Zr2W2C3 (space group Imm2) / r²SCAN / density of states N(E) averaged over approximately E_F ± 0.2 eV: 0.424 states/eV per atom
TiZr₂Mg (space group P4/mmm) / LDA / density of states N(E) averaged over approximately E_F ± 0.2 eV: 0.848 states/eV per atom
AlCu₂Pt (space group P4/mmm), on the lattice of NiCu2Al / r²SCAN / density of states N(E) averaged over approximately E_F ± 0.2 eV: 0.352 states/eV per atom / Fermi velocity averaged over the Fermi surface: 6.928 10⁵ m/s
PbSi₃Ge₄ (space group R3m) / PBEsol / density of states N(E) averaged over approximately E_F ± 0.2 eV: 0.158 states/eV per atom / G_VRH: 31.81 GPa / E_Hill: 81.83 GPa / elastic stiffness coefficient c11: 109.8 GPa / elastic stiffness coefficient c12: 43.16 GPa / elastic stiffness coefficient c13: 37.68 GPa
Ta2RuRh (space group Fm-3m) / WC / density of states N(E) averaged over approximately E_F ± 0.2 eV: 1.471 states/eV per atom / Fermi velocity averaged over the Fermi surface: 3.268 10⁵ m/s
AlB2-type VB2 (space group P6/mmm) / GW (G₀W₀@PBEsol) / density of states N(E) averaged over approximately E_F ± 0.2 eV: 0.415 states/eV per atom / Fermi velocity averaged over the Fermi surface: 5.270 10⁵ m/s
SnAuAgIn (space group I-4m2) / r²SCAN / density of states N(E) averaged over approximately E_F ± 0.2 eV: 0.357 states/eV per atom
NiMg₂ (space group I4/mcm) / PBEsol (remark: doubtful) / density of states N(E) averaged over approximately E_F ± 0.2 eV: 0.333 states/eV per atom
Yb2BiTe (space group R-3m) / HSE06 / density of states N(E) averaged over approximately E_F ± 0.2 eV: 0.406 states/eV per atom / Fermi velocity averaged over the Fermi surface: 5.204 10⁵ m/s
SiRu2O6 (space group P-31m) / SCAN (remark: doubtful: the run may have ended in a false, metastable or unconverged electronic or spin state) / density of states N(E) averaged over approximately E_F ± 0.2 eV: 0.759 states/eV per atom / max. atomic spin moment m_s: 0.000 Bohr magnetons
NbV₄C₄ (space group I4/m) / r2SCAN+SOC / density of states N(E) averaged over approximately E_F ± 0.2 eV: 0.664 states/eV per atom
Sn₇C (space group Pmm2), +1.5% uniaxial strain along [001] / PBEsol / density of states N(E) averaged over approximately E_F ± 0.2 eV: 0.222 states/eV per atom / elastic strain energy: 0.844 meV/atom / tension-positive uniaxial stress: 0.639 GPa
Ta5Mn (space group P4/mmm) / MS-PBEl / density of states N(E) averaged over approximately E_F ± 0.2 eV: 0.858 states/eV per atom
AsP (space group P-3m1) / rVV10 / density of states N(E) averaged over approximately E_F ± 0.2 eV: 0.148 states/eV per atom
Nb2C (space group P-31m), on the lattice of W2C / HSE12s / density of states N(E) averaged over approximately E_F ± 0.2 eV: 0.323 states/eV per atom
Co₂LaB₂ (space group Fddd) / r2SCAN-L / density of states N(E) averaged over approximately E_F ± 0.2 eV: 0.463 states/eV per atom
AgPtLa₂ (space group P4/mmm), on the lattice of Y2PtAg / r²SCAN / density of states N(E) averaged over approximately E_F ± 0.2 eV: 0.892 states/eV per atom / Fermi velocity averaged over the Fermi surface: 4.589 10⁵ m/s / Drude plasma energy ħω_p averaged over directions: 5.869 eV / ω_p (basal plane): 6.106 eV / bare c-axis plasma frequency ω_p,c: 5.362 eV / direction-averaged resistivity scaling figure of merit (ρ_0λ): 8.285 10⁻¹⁶ Ω m²
AgY₅ (space group P4/mmm) / LDA / density of states N(E) averaged over approximately E_F ± 0.2 eV: 1.379 states/eV per atom
copper gallium ditelluride (space group R3̄m) / HSE06 / density of states N(E) averaged over approximately E_F ± 0.2 eV: 0.461 states/eV per atom / Fermi velocity averaged over the Fermi surface: 7.269 10⁵ m/s
InTi₂C MAX phase, -0.75% uniaxial strain along [0001] / LDA / density of states N(E) averaged over approximately E_F ± 0.2 eV: 0.305 states/eV per atom / elastic strain energy: 0.707 meV/atom / tension-positive uniaxial stress: -1.921 GPa
Al₂CuPt₃ (space group P3m1), +1.2% biaxial strain in the (0001) plane / LDA (VWN) / density of states N(E) averaged over approximately E_F ± 0.2 eV: 0.487 states/eV per atom
CdTi₂ (space group I4/mmm), on the lattice of Ti2Ir / HSE06 / density of states N(E) averaged over approximately E_F ± 0.2 eV: 0.437 states/eV per atom / Fermi velocity averaged over the Fermi surface: 4.800 10⁵ m/s
MoNiAu2 (space group P4mm) / PBEsol / density of states N(E) averaged over approximately E_F ± 0.2 eV: 0.696 states/eV per atom / Fermi velocity averaged over the Fermi surface: 3.945 10⁵ m/s / G_VRH: 62.77 GPa / E_Hill: 171.3 GPa / elastic stiffness coefficient c11: 342.7 GPa / elastic stiffness coefficient c12: 141.3 GPa
Fe₂Sr₂OS₂H₂ (space group I4/mmm), on the lattice of Sr2Fe2OS2F2 / r2SCAN+rVV10 / density of states N(E) averaged over approximately E_F ± 0.2 eV: 0.250 states/eV per atom / electron spin polarization in an energy window around E_F: -99.61 % / max. atomic spin moment m_s: 3.426 Bohr magnetons